DFT results

Compound, Space group, Case, Theory, Remark, Result
monoclinic HfO2, P21/c, "vacancy of Hf next to interstitial H, net spin 0 μB at charge -1 and 1 μB at charge -2, in a metastable form at charge -2", DFT (r2SCAN), "one charge is never the lowest (negative U); one vibration describes it poorly; the host also self-traps holes; from an extrapolated curve; such barriers missed their lab check, and real ones can be far lower", "classical activation energy for hole capture at charge -2, from the CC diagram 0.63 eV; Marcus barrier for hole capture in charge state -2 0.34 eV"
cubic gallium arsenide, -, "Ga_{As}, net spin moment: 0 μB for charge 0, 1 μB for charge -1", DD-r2SCAN, "the spin is unsure; such barriers missed their lab check, and real ones can be far lower", "classical electron trapping barrier from configuration-coordinate potential energy curves, defect charge 0 before capture 0.15 eV"
tetragonal SrTiO3, I4/mcm, "Pd on Ti's site, net spin 0 μB at charge 0 and 1 μB at charge -1", hybrid DFT (HSE06), "the carrier changes its orbital on the way; depends on the cell's size; may include a distortion of the host itself; from an extrapolated curve; such barriers missed their lab check, and real ones can be far lower", "classical electron trapping barrier from configuration-coordinate potential energy curves, defect charge 0 before capture 0.00 eV"
β-Ga2O3, C2/m, "Ca on Ga's site next to a vacancy of O, on the Ga site with 6 O neighbours at a mean 2.00 Å and the O site with 3 Ga neighbours at a mean 1.87 Å, net spin 1 μB at charge 0 and 0 μB at charge -1, in a metastable form at charge 0", hybrid DFT (HSE06), "one charge is never the lowest (negative U); the host also self-traps holes; such barriers missed their lab check, and real ones can be far lower", "classical activation energy for hole capture at charge -1, from the CC diagram 0.24 eV; Marcus barrier for hole capture in charge state -1 0.12 eV"